DFT (r2SCAN) gives a substitutional silicon impurity at the zinc site next to a substitutional copper impurity at the zinc site in zinc monoxide (charge +1, C1 symmetry) an average distance between the defect Si atom and 4 neighboring O atoms of 1.659 angstrom and a total spin magnetic moment of 0 μB.